* amorphous GeSe2, reaction Ge-Se + HF → Ge-F + H-Se of one molecule with one Ge-Se bond, at one 2.44 Å bond picked for a low transition state, with the attacked Ge bonded to 2 Se, and the leaving Se to 2 Ge at an angle of 94° to the bond, in the product: r2SCAN+rVV10 (remark: a learned potential made the glass; the attacked bond doesn't fully break) internuclear distance r between the attacked germanium and the leaving selenium 2.90 angstrom, separation between the Ge under attack and the incoming molecule's F 1.80 angstrom, distance d(F–H) between the molecule's F and the H being transferred 2.78 angstrom, distance d(Se–H) between the leaving and transferred atoms 1.48 angstrom